{"compound": "monoclinic Co4NiPt3", "space_group": "Cm", "method": "MACE-MPA-0 (machine-learned potential)", "enthalpy of formation [eV atom⁻¹]": -0.04}
{"compound": "tetragonal Sc8Fe3RuPd4", "space_group": "I4/mmm", "system": "under uniaxial strain of +0.5% in the [001] direction", "method": "DFT (r2SCAN)", "DOS within ~0.4 eV of EF [states/eV per atom]": 0.331, "E_strained − E_unstrained [meV per atom]": 0.176, "uniaxial stress σ (positive in tension) [GPa]": 0.901}
{"compound": "tetragonal La2TiN2Se2", "space_group": "I4/mmm", "method": "hybrid DFT (HSE06)", "enthalpy of formation [eV atom⁻¹]": -1.97}
{"compound": "Sr4ZnCdSi4O2S12", "space_group": "P-4", "system": "+2% uniaxial strain along [100]", "method": "DFT (r2SCAN)", "volume per atom [Å^3/atom]": 23.2}
{"compound": "Ge3Sn2Se2Te3", "space_group": "C2/m", "method": "DFT-PBEsol", "GH [GPa]": 34.08, "Young's modulus E in the Hill approximation [GPa]": 84.01, "Poisson's ratio (Voigt–Reuss–Hill average)": 0.233, "polycrystalline longitudinal elastic wave velocity vl [km s⁻¹]": 3.924, "transverse elastic wave velocity in the polycrystal [km s⁻¹]": 2.317, "Debye temperature from elastic wave velocities [K]": 257.8}
{"compound": "GaBr2I", "space_group": "C2/m", "method": "DD-RSH-CAM", "calculated Eg (direct) [eV]": 3.748}
{"compound": "trigonal HfZrSiO6", "space_group": "P3m1", "method": "DFT (r2SCAN)", "crystal density [g cm⁻³]": 7.360, "⟨dNN⟩ [Å]": 1.983, "length of lattice vector a [Å]": 3.562, "c lattice constant [Å]": 8.085, "average of the 8 shortest interatomic distances from the Si site [Å]": 2.017}
{"compound": "orthorhombic LiTaO3", "space_group": "Pnma", "method": "DFT-PBEsol", "calculated Eg [eV]": 2.57, "lab value": "LiTaO3 (R3c): band gap 4.7 eV"}